[PBE0-D3(BJ)] gas-phase reaction RhCp(C2H4)(CO) → RhCp(C2H4) + CO: Rh-C distance to the leaving ligand in the reactant = 1.825 Å, total Wiberg-Mayer bond order to the leaving ligand = 1.09, relaxed force constant of the bond that breaks = 344 N/m, Bader charge on the leaving ligand in the reactant = -0.16 e, electronic dissociation energy to unrelaxed fragments = 258 kJ/mol
[PBE0-D3(BJ)] gas-phase reaction Rh(thd)(C2H4)2 → Rh(thd)(C2H4) + C2H4, thd: 2,2,6,6-tetramethyl-3,5-heptanedionato: Rh-C distance to the leaving ligand in the reactant = 2.101 Å, total Wiberg-Mayer bond order to the leaving ligand = 1.09, Bader charge on the leaving ligand in the reactant = -0.06 e, electronic dissociation energy to unrelaxed fragments = 230 kJ/mol